{"formula": "one He atom on free-standing monolayer h-BN with a ten-atom hole (two fused rings) whose 8 rim atoms each carry one H", "case": "the relaxed defect's two sides differ, and one is called the upper, in its physisorption well on the upper side", "xc": "r2SCAN+rVV10", "calculated occupied–unoccupied gap at the Brillouin-zone centre (94-atom periodic sheet) [eV]": 4.91}